* InBr2Cl (P1, no. 1): optB88-vdW+U theoretical direct band gap 2.749 eV
* AuIn (P63/mmc, no. 194): HSEsol+SOC (remark: without LO-TO splitting) highest phonon wavenumber at q = 0 (without LO–TO splitting) 175 1/cm
* AuRhCu2 (P4/mmm): DFT (PBEsol) (remark: doubtful) isotropically averaged Drude plasma energy 4.963 eV, ħω_p,ab 4.863 eV
* Mo2CSi (P63/mmc, no. 194): DFT (PBEsol) lowest Γ-point phonon frequency excluding acoustic modes (imaginary reported as negative) 82.73 1/cm
* MgCdSe2 (P4/mmm, no. 123): rSCAN cell volume per atom 21.9 Å3/atom
* Zr2S4Br3Cl (P1, no. 1): r2SCAN+D3(BJ) cell volume per atom 25.8 Å3/atom
* YGa2 (P63/mmc, no. 194), on the lattice of CaGa2: HSE06 hybrid DFT theoretical E_g 0.00 eV; vs lab value: unstrained YGa2 (C32, P6/mmm): band gap 0 eV (a metal, no gap)
* stannite-type Cu2HgSiTe4: DFT (PBEsol) formation enthalpy -0.09 eV per atom
* Zn2SbBr (I-42d, no. 122): HSE06 hybrid DFT theoretical direct band gap 1.840 eV
* SrMgSn2Al (I-4m2): PBEsol+D3(BJ) average DOS within approximately ±0.2 eV of the Fermi level 0.319 states/eV per atom
* TaRhNi4 (F-43m, no. 216), -0.75% biaxial strain in the (001) plane: DFT (PBEsol) lowest Γ-point phonon frequency excluding acoustic modes (imaginary reported as negative) 112.8 1/cm
* MgSnAsSb (R3m): r2SCAN+D3(BJ) theoretical direct band gap 0.459 eV
* Cu3PS4 (P-43m, no. 215): vdW-DF3-opt1 formation enthalpy -0.35 eV per atom
* Cs4TlCl5 (I4), +2.4% uniaxial strain along [100]: SevenNet-l3i5+D3(BJ) (machine-learned potential) cell volume per atom 40.5 Å3/atom
* Sn2STe3 (P-3m1, no. 164), on the lattice of Mo2STe3: r2SCAN meta-GGA average DOS within approximately ±0.4 eV of the Fermi level 0.563 states/eV per atom
* ScTa2Fe3 (P4/mmm, no. 123): EV93 average DOS within approximately ±0.4 eV of the Fermi level 0.639 states/eV per atom, degree of spin polarisation around E_F 56.00 %, highest spin moment of any atom 1.044 Bohr magnetons
* CsLiSe (P-6m2): MACE-MPA-0 (machine-learned potential) lowest Γ-point phonon frequency excluding acoustic modes (imaginary reported as negative) 68.07 1/cm
* Pt7Zn (Fm-3m, no. 225): PET-OMat-S (machine-learned potential) compression modulus 214 GPa
* ZnPtH6 (R-3): HSE06 hybrid DFT formation enthalpy 0.06 eV per atom
* AlB3As4 (R3m, no. 160), at 4 GPa: HSE06 hybrid DFT theoretical E_g 0.46 eV
* RbNa2P (R-3m, no. 166), on the lattice of RbNa2As: HSE06 hybrid DFT theoretical direct band gap 0.704 eV
* Fe3Ge (Pm-3m, no. 221), +0.8% biaxial strain in the (001) plane: HSE06 hybrid DFT lowest Γ-point phonon frequency excluding acoustic modes (imaginary reported as negative) 189.9 1/cm
* MgO (P3m1, no. 156): PET-OMat-S (machine-learned potential) lowest Γ-point phonon frequency excluding acoustic modes (imaginary reported as negative) 85.32 1/cm
* Ba3Cu2Cd2As4 (P-3m1, no. 164): MACE-MPA-0 (machine-learned potential) c44 27.00 GPa, polycrystalline Poisson's ratio ν (Hill average) 0.265, aggregate compressional wave velocity V_P 3.786 km/s, isotropic aggregate V_S 2.140 km/s, Debye temperature from elastic constants 236.4 K
* ZnMnSn (P4/nmm), on the lattice of MgMnSn: HSE06 hybrid DFT (remark: without LO-TO splitting) highest phonon wavenumber at q = 0 (without LO–TO splitting) 158 1/cm
* CdZn2O3 (P3m1, no. 156): PET-OMat-S+D3(BJ) (machine-learned potential) cell volume per atom 13.5 Å3/atom
* Sn2PbSi (P-6m2, no. 187), -3% uniaxial strain along [0001]: HSE06 hybrid DFT (remark: doubtful) average DOS within approximately ±0.2 eV of the Fermi level 0.114 states/eV per atom
* Nb2Fe (I4/mcm): HSE06 hybrid DFT cell volume per atom 15.3 Å3/atom
* Ca3Zn (P-6m2, no. 187): DFT (PBEsol) average DOS within approximately ±0.2 eV of the Fermi level 1.171 states/eV per atom, G_VRH 7.21 GPa, VRH-averaged elastic modulus E 19.38 GPa, c11 26.22 GPa, c12 18.33 GPa, c13 13.25 GPa
* CsCuC2 (P4/mmm, no. 123): GW (G0W0@HSE06) theoretical E_g 3.70 eV
* Mg2Sn2Se3Te (Cm), -3% biaxial strain in the (100) plane, other dimensions held: r2SCAN meta-GGA lowest Γ-point phonon frequency excluding acoustic modes (imaginary reported as negative) 44.31 1/cm
* RbGaTe2 (I4/mcm, no. 140): SCAN conduction-band effective mass 0.33 mₑ